gaseous SbF3 (from the crystal with space group Ama2, 2 formula units per primitive cell) was studied in rev-vdW-DF2 (remark: the crystal's bond lengths may be wrong, to judge by measurements), where its dipole moment equals 3.85 D, its lowest harmonic wavenumber equals 184 cm-1 and its mean Sb-F bond length equals 1.916 Å.